DFT results

Within DD-PBE0 on HSE06 geometries, an In vacancy complexed with a H interstitial in indium gallium zinc oxide in No. 10 (Ga and Zn ordered in rows, charge -1, spin 1/2, on the In site with 6 O at a mean 2.19 Å, about Cs symmetry, nucleus: H with 1 O at 0.97 Å, part of the defect, 3.57 Å from the atom with the most spin) is found to have an isotropic ¹H hyperfine coupling a of 0.01 MHz, an axial ¹H hyperfine coupling b (A∥ = a + 2b) of 1.74 MHz and a net spin on the atom (in its Voronoi cell) of 0.000 electrons.

Within ωB97M-V without VV10//ωB97X-D3(BJ), gaseous ZnCl(OEt) (name: chloro(ethoxo)zinc) (remark: not checked against measurements) is found to have a mean static electronic polarizability of 9.86 Å³.

Within transition-state theory on ωB97M-V//r2SCAN+rVV10, the ligand transfer F* + SiHCl(CH3)2 → H* + SiFCl(CH3)2, which hands H to a top Zn atom (originally bonded to 4 F and 1 O) on fluorinated wurtzite ZnO(10-10), with 11.9 F per nm² (1.34 nm² cell) (remark: r2SCAN+rVV10 missed its lab check on barriers; other bonds change too; the surface is metastable, as it has a lower form) is found to have a log10 of the rate of crossing the barrier in s⁻¹ (from the gas at 1 Torr, per free site, 150 °C) of -0.8, a log10 of the rate of crossing the barrier in s⁻¹ (from the gas at 1 Torr, per free site, 250 °C) of -0.6, a log10 of the rate of crossing the barrier in s⁻¹ (from the gas at 1 Torr, per free site, 350 °C) of -0.4, a log10 of the rate constant of crossing the barrier in s⁻¹ (from the adsorbed state, 150 °C) of 5.1, a log10 of the rate constant of crossing the barrier in s⁻¹ (from the adsorbed state, 250 °C) of 6.5 and a log10 of the rate constant of crossing the barrier in s⁻¹ (from the adsorbed state, 350 °C) of 7.4.

Pd5AgP in P4/mmm was studied in DFT-PBEsol (remark: not checked against measurements), where its ballistic conductance per area (across the (001) plane) equals 0.597 ×10¹⁵ S/m², its ballistic conductance per area (across the (100) plane) equals 0.630 ×10¹⁵ S/m², its ballistic conductance per area (across the (110) plane) equals 0.660 ×10¹⁵ S/m², its ballistic conductance per area (across the (101) plane) equals 0.632 ×10¹⁵ S/m², its ballistic conductance per area (across the (111) plane) equals 0.642 ×10¹⁵ S/m² and its ballistic conductance per area (mean over all planes) equals 0.627 ×10¹⁵ S/m².

electron-impact ion-pair formation from gas-phase Rh(C2H4)(CO) producing Rh(C2H4)⁻ and CO⁺ was studied in CCSD(T)//ωB97X-D3(BJ) (remark: not checked against measurements), where its thermochemical threshold energy at 0 K equals 15.15 eV.

The reaction SiMe2(C2H4CF3)(NMe2) → C7H15F3NSi* + H* (by C-H scission; SiMe2(C2H4CF3)(NMe2) = (dimethylamino)dimethyl(3,3,3-trifluoropropyl)silane) on Mo (110), bare (1.12 nm² cell) was studied in RPBE//r2SCAN+rVV10 (remark: r2SCAN+rVV10 missed its lab check on barriers), where its activation barrier (from the adsorbed state) equals 0.64 eV and its transition-state energy (relative to the separated reactants) equals 1.34 eV.

interstitial O near the interface of SiO2 on Si3N4 (1.9 Å into the amorphous SiO2 from interface 1, bonded to 2 Si at charge +2, bonded to 2 Si at charge -2) was studied in DFT-r2SCAN (remark: one site in one model; shallow levels aren't counted; includes a wider rearrangement of the stack; the defect moves or rebonds away from this site), where its stable charge with the Fermi level at the VBM of amorphous Si3N4 equals 1 e and its stable charge with the Fermi level at the CBM of amorphous Si3N4 equals -2 e.

Within binary-encounter-Bethe (BEB) theory on Hartree-Fock orbitals with an ωB97M-V threshold, gaseous OsCl4 (name: osmium tetrachloride) (remark: not checked against measurements; Hartree-Fock's electronic state may differ from DFT's; a ground state's spin is unsure) is found to have a peak total electron-impact ionization cross section of 16.2 Å² and an electron energy at the peak of the ionization cross section of 74 eV.

Within PBEsol ΔSCF on r2SCAN+rVV10 geometries, an O atom (in Cl3H2HfO3Ti; bonded to Ti and Hf) of the adsorbed product of the step Hf-O-H* + TiCl4 → Hf-O-TiCl3* + HCl (earlier: HfCl4 binds at O-H and loses Cl as HCl, then H2O replaces the grafted group's Cl with OH, releasing HCl (three times)) on α-cristobalite SiO2(101) surface with 4.9 single silanol groups per nm² (coverage 0.61 per nm²) (remark: not checked against measurements; the product may have lower forms) is found to have a core-level O 1s binding-energy shift (relative to O bonded to 2 H in gaseous H2O) of -3.26 eV.

Within r2SCAN+rVV10, wurtzite GaN with Sc on 8.33% of the cation sites ((0001) film at +1% biaxial strain, one quasi-random Ga44Sc4N48 cell) (remark: not checked against measurements) is found to have an electromechanical coupling kt² of 3.9 %.

The reaction [C4H8O]H* + Hf(NMe2)4 → [C4H8O]Hf(NMe2)3* + HNMe2 (Hf(NMe2)4 = tetrakis(dimethylamido)hafnium) at a full inhibitor layer of butanal (bound by butanal + H* → C4H9O*; 3.0 per nm²) on hydroxylated monoclinic ZrO2(-111), with 4.5 bridging OH per nm² (1.33 nm² cell, gas at 10 Pa) was studied in transition-state theory on optB88-vdW//r2SCAN+rVV10 (remark: not checked against measurements; with estimated vibrations), where its log10 of the rate constant of desorption of the gaseous product in s⁻¹ (250 °C) equals 12.9.

Within B2GP-PLYP-D3(BJ)//ωB97X-D3(BJ), gaseous GeF4(NCMe) (name: (acetonitrile)tetrafluorogermanium) (remark: not checked against measurements) is found to have a vertical ionization energy of 13.72 eV, an adiabatic ionization energy (the cation is in loosely held pieces) of 11.84 eV, an adiabatic electron affinity (the anion is in loosely held pieces) of 1.62 eV and an anion vertical detachment energy (the anion is in loosely held pieces) of 4.22 eV.

Within DFT-PBEsol, Hf0.5Zr0.5O2 (polar orthorhombic Pca2₁) doped with Y on 12.5% of the cation sublattice and charge-balanced by vacancies on 3.12% of O sites (stress-free, one quasi-random Hf14Zr14Y4O62 cell) is found to have a lattice constant a of 5.245 Å, a lattice constant b of 5.073 Å and a lattice constant c of 5.118 Å.

Within r2SCAN-D4//ωB97X-D3(BJ), the gas-phase dissociative electron attachment e⁻ + TiCpH2 → TiH2 + Cp⁻ (remark: not checked against measurements) is found to have a thermochemical threshold energy at 0 K of 2.33 eV.

Within DFT-PBEsol, wurtzite AlN with Gd on 33.3% of the cation sites ((0001) film at -2% biaxial strain, one quasi-random Al32Gd16N48 cell, single domain) (remark: the same calculation in r2SCAN+rVV10 missed its lab check) is found to have a piezoelectric constant d33,f of a clamped film (along its normal) of 5.54 pm/V.

Within DFT-PBEsol, Ru_6 on clean GaN(10-10) (unreacted with the surface) (remark: the same calculation in r2SCAN+rVV10 missed its lab check; a larger cell may hold a lower, longer shape; the flat form isn't level) is found to have an energy of the heaped or upright form less the flat-lying form of 0.26 eV.